Calculated properties

| Compound | Symmetry | System | Theory | Remark | Substitution energy [eV] |
|---|---|---|---|---|---|
| Cu3AsSe4 | I-42m | Be substituting for Cu (site 1 of 2), 1 in 12 | TM | doubtful: it includes the strain energy of another functional's geometry | -0.79 |
| In5Ga2As2Sb5 | Cm | Ge substituting for In (site 3 of 5), 1 in 15 | HSE06 | - | 1.13 |
| InGaBAs3 | Imm2 | P substituting for As (next to 2 B), 1 in 15 | r²SCAN | - | -0.12 |
| Al | I4/mmm | V substituting for Al, 1 in 36 | LDA | doubtful: it includes the strain energy of another functional's geometry | -0.51 |
| ZrS3 | P21/m | Zn substituting for Zr, 1 in 8 | HSE06 | doubtful: it includes the strain energy of another functional's geometry | 5.93 |
| FeSn2 | Fmmm | As substituting for Fe, 1 in 12 | MACE-MPA-0 (machine-learned potential) | - | 0.88 |
| WAlO4 | Cmmm | Au substituting for W, 1 in 4 | PET-OMAD-S (machine-learned potential) | - | 6.24 |
| Bi4 F2 O1 Sr8 | I4/mmm, no. 139 | selenium substituting for bismuth (14-fold site), 1 in 8 | MACE-MPA-0 (machine-learned potential) | - | -0.98 |
| Co1 Cu1 Ni1 Ti1 | F-43m, no. 216 | platinum substituting for nickel, 1 in 8 | PBEsol | - | -0.62 |
| Ag2 Au2 Mg2 Sc1 Zr1 | P-4m2, no. 115 | sodium substituting for zirconium, 1 in 4 | PBEsol | - | 0.93 |
| Sb4 Zr3 | I4/mmm, no. 139 | niobium substituting for zirconium (14-fold site), 1 in 15 | PBEsol | - | 1.45 |
| As3 K2 Mo3 | P-6m2, no. 187 | tantalum substituting for molybdenum (site 2 of 2), 1 in 12 | PET-OMat-S (machine-learned potential) | - | 0.09 |
| As5 In8 N3 | I-4m2, no. 119 | selenium substituting for arsenic (site 1 of 2), 1 in 10 | optB88-vdW | doubtful: it includes the strain energy of another functional's geometry | -0.99 |
| Pd5Si | Cmcm | Al substituting for Si, 1 in 6 | HSE06 | - | -0.39 |
| Co12 Mo2 Ti1 W1 | P-6m2, no. 187 | tantalum substituting for molybdenum, 1 in 6 | r2SCAN+rVV10+SOC | - | -0.87 |
| Br3 Cs1 K2 | P-3m1, no. 164 | chlorine substituting for bromine (next to 6 K), 1 in 12 | PET-OMat-S (machine-learned potential) | - | -0.40 |
| ZrNiInSe3 | Cmcm | Co substituting for Ni, 1 in 6 | PBEsol | - | 0.40 |
| Ca1 Mg1 O8 Sc4 | R3m, no. 160 | cadmium substituting for scandium (4-fold site), 1 in 16 | r²SCAN | - | 7.87 |
| In1 Sb1 Te2 | R3m, no. 160 | selenium substituting for tellurium (site 1 of 2), 1 in 14 | PET-OMAD-S (machine-learned potential) | - | -0.24 |
| Ag1 P1 Pd5 | P4/mmm, no. 123 | cadmium substituting for silver, 1 in 4 | PET-MAD-S 1.6 (machine-learned potential) | - | -1.20 |
| chalcopyrite copper aluminum sulfide | - | gold substituting for aluminum, 1 in 8 | LDA | doubtful: it includes the strain energy of another functional's geometry | 3.58 |
| Ca2 In1 Ir1 N1 | P4/mmm, no. 123 | rhodium substituting for iridium, 1 in 6 | PBEsol | - | 0.03 |
| ordered Cd<sub>0.8</sub>Zn<sub>0.2</sub>S<sub>0.8</sub>Se<sub>0.2</sub> | Imm2, no. 44 | indium substituting for cadmium (site 4 of 4), 1 in 12 | PBEsol | - | 0.91 |
| calcium sulphate | I4<sub>1</sub>/a, no. 88 | indium substituting for calcium, 1 in 8 | HSE06 | doubtful: it includes the strain energy of another functional's geometry | 6.27 |
| half-Heusler TiPtGe | - | strontium substituting for titanium, 1 in 8 | HSE06 | doubtful: it includes the strain energy of another functional's geometry | 3.45 |
| B2 iron monoaluminide | - | niobium substituting for aluminum, 1 in 16 | mBEEF | doubtful: it includes the strain energy of another functional's geometry | -1.30 |
| cubic SrTiO3 | Pm-3m | Re substituting for Sr, 1 in 8 | r²SCAN | doubtful: the cell's symmetry or starting geometry may have kept it from a lower structure | 10.80 |
| ordered Hf<sub>0.375</sub>Zr<sub>0.625</sub>N | R-3m, no. 166 | fluorine substituting for nitrogen (next to 3 Hf and 3 Zr), 1 in 16 | PET-MAD-S 1.6 (machine-learned potential) | - | 0.57 |
| Co1 Cr2 Rh9 | P4/mmm, no. 123 | nickel substituting for cobalt, 1 in 4 | PBEsol | - | -0.20 |
| paraelectric antimony sulfide iodide | Pnma, no. 62 | mercury substituting for antimony, 1 in 8 | LDA | doubtful: it includes the strain energy of another functional's geometry | 1.53 |
| C1 K1 N6 O2 | P-1, no. 2 | phosphorus substituting for carbon, 1 in 4 | r²SCAN | - | 1.72 |
| Ag1 Au2 Pd5 | Pbam, no. 55 | copper substituting for silver, 1 in 4 | r²SCAN | - | 0.01 |